| formula | case | theory | remark | result |
|---|---|---|---|---|
| lanthanum on the aluminum site near the interface of a-Al2O3 on a-InGa3Zn2O8 | 0.4 Å into the amorphous InGa3Zn2O8 from interface 1, at a site bonded to 5 O, Fermi level at the VBM of amorphous InGa3Zn2O8, against double hcp La and fcc Al | HISS | one site in one model; a hybrid's energy for a metal is a doubtful reference; not checked against measurements | E_form(q = +1) 0.31 eV |
| Si vacancy near the Si4O5N2/Si(001) interface | 3.4 Å into the Si from interface 1, at a site bonded to 4 Si, Fermi level at the VBM of Si, against Si | HSE06 | one site in one model; a nearby site is lower; a lower state of another sort isn't counted; a broken-symmetry spin state; not checked against measurements | E_form(q = 0) 4.33 eV |
| Co(EtCp) adsorbed on Co/Si-terminated CoSi2(110) | - | optB88-vdW//rev-vdW-DF2 | the same calculation in rev-vdW-DF2 missed its lab check | formation energy E_f with respect to solid cobalt and gaseous CH4 and H2 5.13 eV |
| Ni(acac)2 adsorbed on Ni/Si-terminated NiSi(010) (axes b < a < c) | acac: acetylacetonate | RPBE//rev-vdW-DF2 | the same calculation in rev-vdW-DF2 missed its lab check; may include a sideways shift of the top layer, which this method favours | reaction energy to form it from solid nickel and gaseous CH4, H2O and H2 11.16 eV |
| H_ad on the Si-terminated NbSi2(10-12) slab already carrying 13.7 O adatoms per nm² | 1.53 nm² cell | r2SCAN+rVV10//rev-vdW-DF2 | the same calculation in rev-vdW-DF2 missed its lab check on clean surfaces; the surface itself rearranges; the layer rearranges into a lower form than its reference; may include a further rebuilding of the surface | E_f [reference species: H2(g)] -0.57 eV; change in E_ads with respect to the pristine surface (positive = less strongly bound) -0.03 eV |
| IrO(acac) adsorbed on Ir(100) | acac: acetylacetonate | r2SCAN+rVV10//rev-vdW-DF2 | the same calculation in rev-vdW-DF2 missed its lab check | reaction energy to form it from solid iridium and gaseous CH4, H2O and H2 5.22 eV |
| O atom adsorbed on the Hf/N-terminated (100) surface of HfN | - | rev-vdW-DF2 | this method missed its lab check | E_form using H2O gas and H2 gas as references -1.16 eV |
| interstitial H in amorphous In-Ge oxide (In:Ge = 5:1) | mean over sites, Fermi level at the conduction band minimum, against ½H2 | DD-PBE0 | a learned potential made the glass; not checked against measurements; some of its traps are shallow in r2SCAN, and may ionise in a larger cell | E_form, charge state -1 0.41 eV |
| SiH2CH3 adsorbed on Si-terminated IrSi(011) (axes b < a < c) carrying 5.1 preadsorbed F per nm² | 1.57 nm² cell | r2SCAN+rVV10//rev-vdW-DF2 | the same calculation in rev-vdW-DF2 missed its lab check on clean surfaces | energy of formation from CH4(g), SiH4(g) and H2(g) -1.76 eV; change in E_ads with respect to the pristine surface (positive = less strongly bound) -0.18 eV |
| NH2 adsorbed on Ru(0001) precovered with 1.9 (MeCp) per nm² | 1.59 nm² cell | rev-vdW-DF2 | this method missed its lab check on clean surfaces | E_form using NH3 gas and H2 gas as references -0.56 eV |
| Rh(C2H4)2 adsorbed on the Rh(100) surface | - | RPBE//rev-vdW-DF2 | the same calculation in rev-vdW-DF2 missed its lab check | formation energy E_f with respect to solid rhodium and gaseous CH4 and H2 4.04 eV |
| atomic H adsorbed on Ru/Si-terminated CsCl-type RuSi(110) precovered with 6.2 CO per nm² | 0.97 nm² cell | optB88-vdW//rev-vdW-DF2 | the same calculation in rev-vdW-DF2 missed its lab check on clean surfaces | E_f [reference species: H2(g)] -0.15 eV; change in E_ads with respect to the pristine surface (positive = less strongly bound) 0.04 eV |
| CH3CH2C bound to the Si-terminated (210) face of HfSi (unit cell with b < c < a) | - | r2SCAN+rVV10//rev-vdW-DF2 | the same calculation in rev-vdW-DF2 missed its lab check | E_form using CH4 gas and H2 gas as references 2.41 eV |
| interstitial H near the interface of ZrO2/SiO2 on Si(001) | 0.4 Å into the amorphous ZrO2 from interface 2, the first interface of SiO2 with ZrO2, bonded to 1 O at charge +1, bonded to 2 Zr at charge -1, Fermi level at the VBM of Si, against H2 molecules | HISS | one site in one model; its depth differs with its charge; not checked against measurements | E_form(q = -1) 0.94 eV |
| C substituting for Si close to the interface between SiO2 and 4H-SiC(11-20) | 2.0 Å into the amorphous SiO2 from interface 2, at a site bonded to 1 C + 3 O, Fermi level at the VBM of 4H-SiC, against graphite and Si | HSE06 | one site in one model; not converged with the cell's size; not checked against measurements | E_form(q = -2) 12.89 eV |
| SiH3 on the Si-terminated (112) surface of tetragonal MoSi2 bearing 6.5 CH3 species per nm² | 1.24 nm² cell | RPBE//rev-vdW-DF2 | the same calculation in rev-vdW-DF2 missed its lab check on clean surfaces; the surface itself rearranges; the layer has a lower arrangement that the search missed; may include a further rebuilding of the surface | E_form using SiH4 gas and H2 gas as references 0.54 eV; change in E_ads with respect to the pristine surface (positive = less strongly bound) 1.06 eV |
| Al(CH3)2 adsorbate on the IrAl(110) slab with mixed Al–Ir termination and a pre-existing adlayer of 2.9 PF3 units per nm² | 1.02 nm² cell | r2SCAN+rVV10//rev-vdW-DF2 | the same calculation in rev-vdW-DF2 missed its lab check on clean surfaces; a bond is so stretched that an adsorbate may be little more than its pieces | formation energy E_f with respect to solid aluminum and gaseous CH4 and H2 -0.57 eV; change in E_ads with respect to the pristine surface (positive = less strongly bound) 0.07 eV |
| CHCHNH on Al-terminated NiAl(100) | - | RPBE//rev-vdW-DF2 | the same calculation in rev-vdW-DF2 missed its lab check | energy of formation from CH4(g), NH3(g) and H2(g) 1.62 eV |
| Zr(CH3)Cl3 on aluminum-terminated D0₂₃-structured ZrAl3(110) | - | optB88-vdW//rev-vdW-DF2 | the same calculation in rev-vdW-DF2 missed its lab check | reaction energy to form it from solid zirconium and gaseous CH4, HCl and H2 -6.08 eV |
| hydrogen interstitial (H_i) in the vicinity of the interface between HfO2/SiO2 and Si0.75Ge0.25(001) coherently strained to silicon | 0.6 Å into the Si0.75Ge0.25 from interface 1, the upper (001) face of Si0.75Ge0.25 against SiO2, bonded to 2 Si at charge +1, bonded to 1 Si at charge -1, Fermi level at the VBM of Si0.75Ge0.25, against H2 molecules | HISS | one site in one model; its rebonding leaves an atom further out short of a bond; not checked against measurements | E_form(q = -1) 1.93 eV |
| CH3CH(CH2)CH3 on θ-CuAl2(101), Al/Cu termination | - | RPBE//rev-vdW-DF2 | the same calculation in rev-vdW-DF2 missed its lab check | E_form using CH4 gas and H2 gas as references 3.09 eV |
| CH2CH on the (001) face of Al/Cu-terminated η2-CuAl in the b < c < a setting | - | RPBE//rev-vdW-DF2 | the same calculation in rev-vdW-DF2 missed its lab check | E_form using CH4 gas and H2 gas as references 2.65 eV |
| indium on the silicon site near the interface of a-SiO2 on a-InGaZnO4 | 2.1 Å into the amorphous SiO2 from interface 1, at a site bonded to 4 O, Fermi level at the VBM of amorphous InGaZnO4, against tetragonal In and Si | r2SCAN | one site in one model; includes a wider rearrangement of the stack; not checked against measurements | E_form(q = -1) 7.62 eV |
| Ru(tmm)(CO)2 adsorbed on Al/Ru-terminated RuAl(110) | tmm: trimethylenemethane | optB88-vdW//rev-vdW-DF2 | the same calculation in rev-vdW-DF2 missed its lab check | reaction energy to form it from solid ruthenium and gaseous CH4, H2O and H2 5.36 eV |